crystal; space group; system; theory; volume [Å³/atom]
monoclinic ZnAlBiTe; Cm; -; PET-MAD-S 1.6+D3(BJ) (machine-learned potential); 30
orthorhombic MgAuAl; Cmcm; -; r²SCAN; 18
Ti8Mo2NiPt; I4/mmm; -0.75% biaxial strain in the (100) plane; EAM (force field); 16
trigonal ordered Rb0.5K2.5P; P3m1; biaxially strained by -0.75% in the (0001) plane; r²SCAN; 35
monoclinic Ag2Al2STe3; C2; -; r²SCAN; 28
orthorhombic TiPdSi; Pnma; -; HSE06; 15
cubic ordered MgSe0.75S0.25; Pm-3m; -; LDA; 19
tetragonal ordered MgS0.5Te0.5; I-42d; P = 3 GPa; vdW-DF3-opt2; 26